Simulation summary

Crystal  Space group  System  Method  Result
PtHo  #62  -  DFT-r2SCAN  density 13.93 g/cm^3; energy relative to competing phases -95 meV per atom; N(EF) 0.52 per eV per atom
AgIn3Sb2Te2  P-4m2  -  DFT-r2SCAN  density 5.69 g/cm^3; energy relative to competing phases 7 meV per atom; cohesive energy (E_coh) 2.77 eV/atom
ZnGe(PO4)2  P3221  element: P  the Bethe-Salpeter equation for an X-ray absorption spectrum (on r2SCAN's bands)  BSE absorption cross-section at the first P K-edge peak 0.79 Mb
La4SrTe5  #139  -  r2SCAN+rVV10  shear modulus 25 GPa; Young modulus 65 GPa
Mg2HgTe3  Cc  -  phonons at Γ and the response to a field (r2SCAN+rVV10)  total (electronic + ionic) dielectric constant passed to AMSET 10.6; effective energy of the polar optical phonons 16 meV
ordered Mg0.75Zn0.25S  #31  -  DFT-HSE06  computed smallest direct band-gap energy Eg,dir 4.29 eV
Ga4Au4Ba  #87  -  DFT-r2SCAN  formation energy from the elements -0.47 eV/atom
CrWV2  #216  -  r2SCAN, intrinsic part, bands filled at 300 K  collinear spin Hall conductivity from r2SCAN with spins parallel to the spin current 0 ħ/e S/cm; r2SCAN SHC -169 ħ/e S/cm
UO2F2 (uranyl fluoride)  #166  carriers: electrons, level: amset-hse06, length: 12, thickness: 3, oxide: 0.7, gates: 2, supply: 0.6, off: -8, mobility: 1.22  DFT-HSE06  POP scattering rate for electrons in the channel 99.8 per ps
InTl2 (010) surface  #65  -  DFT-r2SCAN  surface energy σ 0.35 J m⁻²
ordered Ag2Te2.5S0.5 (101) surface  #59  -  DFT-r2SCAN  surface energy σ 0.22 J m⁻²
wurtzite-derived Zn2SbN3  Cmc21  -  HSE06 with spin-orbit coupling  n-side electron DOS mass 0.18 m_e; computed minimum direct gap minus fundamental gap 0.00 eV
CaHg2Se2S  Cmc21  -  r2SCAN+rVV10  V/N 24.9 Å³ per atom
CuNbGe (210) surface  #62  -  DFT-r2SCAN  electron work function 4.63 eV
SrGa2B2O7  Cmcm  -  harmonic phonons in HSE06 (as a correction to r2SCAN's)  average phonon frequency (HSE06) 503 cm-1; E_ZPE from HSE06 phonons 93.5 meV per atom; minimum phonon frequency over cell-doubling q-points from HSE06 (negative values denote imaginary frequencies) 38 cm-1; maximum phonon frequency (HSE06) 1468 cm-1; HSE06 rms displacement of O along one axis at 0 K 0.0595 angstrom; average force constant of oxygen (HSE06) 349 N/m
ZrTe2O8  #15  -  DFT-r2SCAN  m*_DOS,e 0.47 m_e; DOS effective mass md* for holes 2.75 m_e; minimum energy separation to the next conduction band for states near the CBM 1.35 eV; smallest principal value of the conduction-band effective mass tensor 0.39 m_e; maximum directional electron effective mass 0.58 m_e; energy of the lowest opposite-spin conduction state above the conduction band minimum 0.00 eV